Computed values

Within GFN1-xTB (tight binding), monoclinic SnSi3Ge2C2 in Cm, monoclinic (remark: doubtful: the cell and its end members may not have kept one structure) is found to have an energy of mixing from SnSi3Ge4 and SnSi3C4 in the Cm structure of 102.3 meV/atom.
monoclinic SnSi3GeC3 in Cm, monoclinic was studied in PET-MAD-S 1.6 (machine-learned potential) (remark: doubtful: the cell and its end members may not have kept one structure), where its energy of mixing from SnSi3Ge4 and SnSi3C4 in the Cm structure equals -234.7 meV/atom.